Simulation summary

[r2SCAN+U] BiMnO3 (Pnma): enthalpy of formation = -1.68 eV per atom